Formula  Symmetry  System  Theory  Result
orthorhombic RuB2 (1 0 0) surface  -  t_film = 4.3 Å  PBEsol  average DOS within approximately ±0.2 eV of the Fermi level 0.421 states/eV per atom
La3Ir3Ga2 (0 1 0) surface  Cmcm  t_film = 11.8 Å  r²SCAN+D3(BJ)  average DOS within approximately ±0.2 eV of the Fermi level 0.517 states/eV per atom
BaSr2Zn  -  (110) thin film, film thickness ~8 Å, plane indexed on the ordered lattice, K replacing the outermost Ba atoms  r2SCAN  average DOS within approximately ±0.2 eV of the Fermi level 1.078 states/eV per atom
Mg4Rh2Ag3 (10-10) surface  P-3m1  t_film = 11.5 Å  LDA  average DOS within approximately ±0.2 eV of the Fermi level 0.387 states/eV per atom
PtAu5Cu6  Immm  (001) surface, 17.7 Å film  PBEsol  average DOS within approximately ±0.2 eV of the Fermi level 0.273 states/eV per atom
NbW4Mo  Cmm2  (100) surface, 9.5 Å film  r2SCAN  average DOS within approximately ±0.2 eV of the Fermi level 0.758 states/eV per atom
MgY2Au  P4/mmm  (110) surface, 7.8 Å film  HSE06  average DOS within approximately ±0.2 eV of the Fermi level 0.738 states/eV per atom
InAuAs2  C2/m  -  HSE06  average DOS within approximately ±0.2 eV of the Fermi level 0.197 states/eV per atom; mean magnitude of the group velocity on the Fermi surface 10.15 10⁵ m/s
Mo8Cr  I4/mmm  -  MS1  average DOS within approximately ±0.2 eV of the Fermi level 0.569 states/eV per atom
SrIr4Ga2Ge4 (0 0 1) surface  I-42m  t_film = 13.4 Å  LDA  average DOS within approximately ±0.2 eV of the Fermi level 0.376 states/eV per atom
Ba2As  -  (100) film, about 10 Å thick, with La for the outermost Ba  r2SCAN  average DOS within approximately ±0.2 eV of the Fermi level 0.447 states/eV per atom
Pt4NiCu4  I4/mmm  (001) surface, 3.7 Å film  LDA  average DOS within approximately ±0.2 eV of the Fermi level 1.236 states/eV per atom; near-EF spin polarization -41.15 %; largest atomic spin magnetic moment 0.875 μB